Simulation summary

Within RPBE//r2SCAN+rVV10, the reaction O-HfCl3* + Me2NNH2 → O-HfCl2(NHNMe2)* + HCl (co-reactant's ligand exchange; following O-H* + HfCl4 → O-HfCl3* + HCl; the grafted Hf is bonded to one O and one OH of the surface) on α-cristobalite SiO₂(101) surface with a single-silanol density of 4.9 nm⁻² (1.63 nm² cell) (remark: r2SCAN+rVV10 missed its lab check on barriers; a barrierless path may exist; a lower path may exist; the saddle may be that of another motion) is found to have an activation barrier (from the adsorbed state) of 0.88 eV, a transition-state energy (relative to the separated reactants) of 0.73 eV, a reverse barrier (from an intermediate) of 0.65 eV and an overall barrier (largest rise from any state to a later one, desorption included) of 0.88 eV. Within r2SCAN+rVV10, the etch step HBr(g) → Br (on 1 Zr) + H (on 1 O) (HBr splitting its H-Br bond, starting over Zr and O) on hydroxylated monoclinic ZrO2(-111), with 4.5 bridging OH per nm² (1.33 nm² cell) (remark: not checked against measurements; no saddle was found) is found to have an activation barrier (from the start of the path) of 0.00 eV.